Computed values

| Formula | Space group | System | Theory | Closest chlorine–aluminum distance, charge state +2 [Å] | Magnitude of the Cl displacement from its lattice site for defect charge +2 [Å] | Closest chlorine–aluminum distance, charge state +1 [Å] | Magnitude of the Cl displacement from its lattice site for defect charge +1 [Å] | Closest chlorine–aluminum distance, charge state 0 [Å] | Magnitude of the Cl displacement from its lattice site for defect charge 0 [Å] |
|---|---|---|---|---|---|---|---|---|---|
| Ga3AlP4 | P-43m | Cl_P center, alloy with an ordered atomic arrangement | HSE06 | 2.42 | 0.09 | 2.35 | 0.14 | 2.24 | 0.96 |